Heusler Ru₂TaGa
functional: PBE
calculated band gap: 0.0 eV

CsKPt₃Se₄ (cesium potassium platinum selenide) (Fmm2, no. 42)
functional: HSE06
calculated band gap: 1.9 eV

TlLuS2 (R-3m)
functional: G0W0 with spin-orbit coupling
calculated band gap: 1.9 eV

BiTaO3S (P21/m)
functional: PBE
calculated band gap: 1.5 eV

Ca-Pu-Pb compound Ca₃Pu₂Pb₃ (P6₃/mcm, no. 193)
functional: r2SCAN+rVV10
calculated band gap: 0.0 eV

NaInS₂ (sodium indium sulfide) (R3̄m, no. 166), start: r²SCAN
functional: GW (G0W0 from r2SCAN)
calculated band gap: 3.3 eV
measured: band gap = 2.3 eV

Ge1 Pd1 S1 (Pca2₁, no. 29)
functional: HSE06
calculated band gap: 0.5 eV

Fe1 Li1 O4 (P4₂/n, no. 86)
functional: HSE06
calculated band gap: 3.2 eV

K2SrGe4 (R3m)
functional: HSE06
calculated band gap: 1.3 eV

Cl2 La1 O2 Tl1 (P4mm, no. 99)
functional: HSE06
calculated band gap: 1.1 eV

Ag3 La1 O12 P3 (Fm3̄c, no. 226)
functional: r2SCAN
calculated band gap: 0.8 eV

NaHfOsH₆ (sodium hafnium osmium hydride) (F4̄3m, no. 216)
functional: HSE06
calculated band gap: 0.0 eV

AgMnO₄ (silver manganese oxide) (Cmcm, no. 63)
functional: DD-r2SCANH with spin-orbit coupling
calculated band gap: 0.9 eV

As2 Ba1 P1 (C2/m, no. 12)
functional: HSE06
calculated band gap: 0.9 eV

NaBeNbO4 (I-4)
functional: HSE06
calculated band gap: 6.3 eV

LaRhSi2 (Cmcm)
functional: r2SCAN
calculated band gap: 0.0 eV
measured: band gap = 0 eV (oC16 (CeNiSi2 type), a metal, no gap)

Sr₂HgF₆ (strontium mercury fluoride) (P3̄m1, no. 164)
functional: r2SCAN
calculated band gap: 3.2 eV

Cs₃InCl₆ (cesium indium chloride) (P2₁/c, no. 14), start: r²SCAN
functional: GW (G0W0 from r2SCAN)
calculated band gap: 7.0 eV

B1 In1 Se6 Tl2 (P1, no. 1)
functional: r2SCAN+rVV10
calculated band gap: 1.4 eV

La₂Rh₃IrSi₄ (lanthanum rhodium iridium silicide) (Ibam, no. 72)
functional: r2SCAN
calculated band gap: 0.0 eV

Ba₂IrVS₆ (barium iridium vanadium sulfide) (P3̄m1, no. 164)
functional: r2SCAN+rVV10
calculated band gap: 0.0 eV

Tl3AsS3 (R3m)
functional: an optimally tuned hybrid with spin-orbit coupling
calculated band gap: 1.5 eV

LuBiSe₃ (lutetium bismuth selenide) (P2₁/m, no. 11)
functional: HSE06
calculated band gap: 2.1 eV

TlCu2Te2 (I4/mmm)
functional: r2SCAN+rVV10
calculated band gap: 0.0 eV